{"compound": "tetragonal MnFeAl4", "space_group": "P4/mmm, No. 123", "system": "spin polarisation off", "method": "r²SCAN", "bulk modulus [GPa]": 159}